TaWS4 (#12); DFT-PBE; electronic density of states near the Fermi level (within about 0.4 eV) 0.395 states/eV per atom
ZrNi2 (Fd-3m), Sc substituting for Zr, 25% Sc; DFT-PBEsol; electronic density of states near the Fermi level (within about 0.4 eV) 0.907 states/eV per atom
TaMoN2 (#164), neutral tantalum vacancy defect (Vac_Ta), 36-atom cell; DFT-PBE; electronic density of states near the Fermi level (within about 0.4 eV) 0.334 states/eV per atom
InBPAs (#156); DFT-PBEsol; electronic density of states near the Fermi level (within about 0.4 eV) 0.102 states/eV per atom